Calculated properties

At the r2SCAN, averaged at 300 K level, MgNH [P4/nmm, No. 129] shows a mean hole mass of 1.61 mₑ.

At the r2SCAN+rVV10, averaged at 300 K level, CdAs [Pbca, No. 61] shows a mean hole mass of 0.35 mₑ.